Calculated properties

At the DFT (PBE) level, ScInAlN3 [Cm] (Cm order with 57% unlike pairs) shows a cell volume per atom of 13.5 A^3/atom.
At the DFT (PBE) level, La3MnNi2Si7 [Amm2] shows a cell volume per atom of 18.0 A^3/atom.
At the r2SCAN meta-GGA level, W7Mo [C2/m] shows a cell volume per atom of 15.9 A^3/atom.
At the PET-OMat-S (machine-learned potential) level, Sc5AlN6 [C2/m] (-1% (001) biaxial strain) shows a cell volume per atom of 10.9 A^3/atom.
At the r²SCANh level, MgZnSSe [Pmm2] (uniaxial strain ε = -1% along [001]) shows a calculated min. direct gap of 3.163 eV.
According to DFT (PBE), Ag9InGeBi [P3m1] has a mass per unit volume of 9.743 g/cc, an average nearest-neighbor distance of 2.945 Å, a lattice constant a of 6.050 Å, a unit cell dimension c of 7.351 Å and an average Ge-site bond length (12 nearest neighbors) of 2.981 Å.
At the PET-MAD-S 1.6 (machine-learned potential) level, BePbAs2 [R3m] shows an elastic modulus C44 of 29.59 GPa.
According to rSCAN, an ultrathin sheet of ZrS2 (zirconium disulfide) has a VBM depth below vacuum of 6.72 eV.
According to Tersoff (force field), SiGe [C2/c] has a cell volume per atom of 21.3 A^3/atom.
According to DFT (PBEsol), CoPd [P63/mmc] has a magnetic moment per atom of 1.11 μB per atom. Experimentally, CoPd (Fm-3m) has a saturation moment per atom of 1.16 μB (extrapolated to 0 K and infinite field, magnetic induction).
According to r2SCAN meta-GGA, hexagonal La2O3 [P-3m1] (+3% biaxial strain in the (0001) plane, other dimensions held) has a static k value of 39.7. Experiment gives unstrained La2O3 (P-3m1) a static permittivity of 30 (approximate).
At the LAK level, CaSi2 (calcium disilicide) [Fm-3m] (remark: doubtful) shows an average Fermi velocity of 5.814 10⁵ m/s.
According to DFT-LDA, MnFe2Pt4Ni5 [Pmm2] (-1% (100) biaxial strain) has a density of states within about 0.4 eV of the Fermi energy of 1.026 states/eV per atom, a degree of spin polarisation around E_F of -23.08 %, a largest atomic spin magnetic moment of 3.043 Bohr magnetons, a strain energy of 2.218 meV atom⁻¹ and a direction-averaged in-plane stress σ_ip (positive for tension) of -3.080 GPa.
According to DFT (PBEsol), In2CoF4 [I4/mmm] has a density of states within about 0.2 eV of the Fermi energy of 0.718 states/eV per atom, a degree of spin polarisation around E_F of -99.98 % and a largest atomic spin magnetic moment of 2.519 Bohr magnetons.
At the DFT (PBE) level, RhCo2 [P-6m2] (+1% uniaxial strain along [0001]) shows a strain averaged over the two transverse directions of -0.211 %.
According to MACE-MPA-0 (machine-learned potential), MgGeN2 (magnesium germanium nitride) [R3m] has a formation energy from the elements of -0.44 eV/atom.